Simulation summary

| Crystal | Symmetry | System | Functional | Remark | Static dielectric constant | measured |
|---|---|---|---|---|---|---|
| BeSe | P4_2/mnm, tetragonal | - | r²SCAN+D3(BJ) | - | 7.2 | - |
| GaCuC4N4 | P-43m, cubic | - | PBEsol | - | 3.4 | - |
| TiZrSr2O6 | C2/m, monoclinic | - | PBEsol | - | 80.1 | - |
| Al4SrBaS4Se4 | C222, orthorhombic | at a pressure of 2 GPa | r2SCAN | - | 7.9 | - |
| Zr2Na2RbCsO6 | Amm2, orthorhombic | - | r2SCAN | - | 9.2 | - |
| SnPbNa2Cl6 | R3, rhombohedral | - | PBEsol | - | 19.3 | - |
| CdBeSSe | Pmc2_1, orthorhombic | - | r2SCAN | - | 9.1 | - |
| Rb2KTeH | P4/mmm | +3% uniaxial strain along [100], other dimensions held | r²SCAN+D3(BJ)-ATM | - | 12.2 | - |
| Sc3In2YN6 | P-3m1 | - | PBEsol | - | 48.9 | - |
| TaLaCa2O6 | R-3, rhombohedral | at a pressure of 10 GPa | PBEsol | - | 33.1 | TaLaCa2O6 (P21/c) at ambient pressure: static permittivity 23 (ceramic, at microwave frequency) |
| BaSiTe3 | P-1, triclinic | - | r2SCAN | - | 13.1 | - |
| Sr2Ca2SbBiO | I4mm, tetragonal | [001] axis strained uniaxially by -2% | PBEsol | doubtful | 20.4 | - |
| Zn2SnCdTe4 | I-4, tetragonal | - | PBEsol | - | 15.6 | - |
| Zn2RbBO3Cl2 | R32, rhombohedral | at a pressure of 1.5 GPa | r2SCAN | - | 4.7 | - |
| CdMg2TeSe2 | P2_1, monoclinic | - | r²SCAN+D3(BJ)-ATM | - | 7.8 | - |
| Mg3CdSe4 | Pmm2, orthorhombic | - | PBEsol | - | 7.9 | - |
| SnTiSr2O6 | C2/m, monoclinic | - | r2SCAN | - | 29.0 | - |
| K6F4BrCl | C2/m, monoclinic | - | PBEsol | - | 6.5 | - |
| HgCd2MgS4 | I-42m, tetragonal | (001) biaxial strain, ε = -1% | PBEsol | doubtful | 10.6 | - |
| Al2RbCsS4 | C2, monoclinic | [010] axis strained uniaxially by -1% | PBEsol | - | 8.6 | - |
| Ba4SbICl4 | Cm, monoclinic | under uniaxial strain of +1.5% in the [010] direction, other dimensions fixed | r2SCAN | - | 9.6 | - |
| ZrHfO4 | Pc, monoclinic | (001) biaxial strain, ε = -1% | PBEsol | - | 23.2 | Hf0.5Zr0.5O2 (alloy, mixed orthorhombic/tetragonal): static permittivity 36 (298 K, 10 nm ALD film, oxygen-rich (10 s ozone dose), 1 kHz, zero bias, small-signal capacitance) |
| TaScO4 | C2/m, monoclinic | - | PBEsol | - | 17.4 | - |
| ThSrBr6 | R-3, rhombohedral | +2% biaxial strain parallel to (0001), zero out-of-plane strain | r2SCAN | - | 7.1 | - |
| Rb2AuBr | R-3m | on the lattice of Rb2AuCl | PBEsol | - | 5.4 | - |
| RbO2Cl | Cmcm, orthorhombic | cell parameters taken from KO2Cl | PBEsol | - | 6.9 | - |
| ZnCdMg2Te4 | P-4m2, tetragonal | (110) biaxial strain, ε = +1% | LDA+U | - | 9.6 | - |
| Al2SiO5 | Cmcm, orthorhombic | cell parameters taken from Al2TiO5 | r²SCAN+D3(BJ) | - | 22.3 | unstrained Al2SiO5 (sillimanite, Pnma): static permittivity 11 (298 K) |
| SrMgNH | R3m | - | PBEsol | - | 17.8 | - |
| BaSO4 | I4_1/amd, tetragonal | - | PBEsol | - | 7.6 | BaSO4 (Pnma): static permittivity 7.62 (principal axis I) |
| AlScBi2O6 | R3, rhombohedral | - | r2SCAN | - | 41.1 | - |
| ZnCu2I4 | P-42m, tetragonal | - | LDA | - | 7.4 | - |